Calculated properties

When interstitial O near the interface of SiO2 on Si3N4 (5.5 Å into the amorphous SiO2 from interface 1, bonded to 2 Si at charge 0, bonded to 2 Si at charge -2, Fermi level at the VBM of amorphous Si3N4, against O2 molecules) is calculated with HSE06 hybrid DFT (remark: one site in one model; the defect moves or rebonds away from this site; not checked against measurements), the formation energy (charge 0) is 1.12 eV.
We ran HSE06 ΔSCF on r2SCAN+rVV10 geometries on a surface Ti atom (bonded to 5 O and Cl; 2.5 Å below the surface's top heavy atom; one of 7 alike) of chlorinated rutile TiO2(110), with 2.6 terminal Cl and 2.6 bridging Cl per nm² (remark: its lab check passed, but had no case like this; the substrate's Ti line converged slowly; less sure for a transition metal in a compound) and found that its core-level Ti 2p3/2 binding-energy shift (relative to the substrate's own line) is -0.25 eV.
When the reaction Ta(N(CH3)2)5(g) + 2 SiHCl3(g) → TaSi2(s) + 5 HCN(g) + 1/2 H2(g) + 5 CH4(g) + 6 HCl(g) is calculated with ωB97M(2) with measured sublimation enthalpies and rev-vdW-DF2's formation energy of the solid (remark: the same calculation in ωB97M-V missed its lab check), the reaction enthalpy at 298 K is 8.47 eV.
When the Ca + Kr system (two neutral atoms in free space) (lowest electronic state found, spin-unrestricted) is calculated with scalar-relativistic r2SCAN, the net number of unpaired spins (3.25 Å apart) is 0.00, the net number of unpaired spins (3.5 Å apart) is 0.00, the net number of unpaired spins (3.75 Å apart) is 0.00 and the net number of unpaired spins (4 Å apart) is 0.00.
We ran PBE0-D3(BJ)//ωB97X-D3(BJ) on Mo(CO)(g) dissociating to Mo(g) and CO(g) (remark: not checked against measurements) and found that its bond dissociation energy at 0 K is 0.57 eV.
We ran RPBE on a 5-atom Co cluster on TiN(111) terminated by a complete O layer at the positions of the next N layer (lowest form found, unreacted with the surface) (remark: the same calculation in r2SCAN+rVV10 missed its lab check; an idealized termination) and found that its binding energy per atom against isolated adatoms (positive if bound) is 0.43 eV, its energy to detach one atom as an isolated adatom is 0.81 eV, its energy per atom relative to the bulk metal is 1.85 eV and its binding energy per atom against free atoms (positive if bound) is 2.50 eV.
When an O atom (bonded to 3 In and 1 Zn; 3.26 Å from the defect) at an O vacancy holding one H (charge +1; as H on metal; the missing O was bonded to 2 In and 2 Zn; nearest metals Zn at 1.9 Å, In at 2.0 Å, In at 2.2 Å, Zn at 2.4 Å and Zn at 3.0 Å) in amorphous oxide with a metal composition of In:Ga:Zn = 5:1:6 is calculated with r2SCAN meta-GGA (remark: such values missed their lab check; a learned potential made the glass), the quadrupole coupling C_Q of ¹⁷O is -2.50 MHz and the field-gradient asymmetry η is 0.29.
We ran rev-vdW-DF2 on r2SCAN+rVV10 geometries on the reaction Si-F + NH3 → Si-NH2 + HF of one molecule with one Si-F bond in amorphous Si36F8O68 representing fluorosilicate glass (SiOF) with 7 at.% F (at one 1.58 Å bond picked as typical, with the attacked Si bonded to F at 1.58, O at 1.61, O at 1.61 and O at 1.61 Å, and the leaving F to 1 Si) (remark: barely checked against measurements; the glass is a bond-switching model; probably about 0.2 eV too low, to judge by coupled cluster on molecules) and found that its transition-state energy (relative to the free gas and the empty glass) is 0.71 eV and its activation barrier (from the molecule's lowest state beside the bond) is 1.23 eV.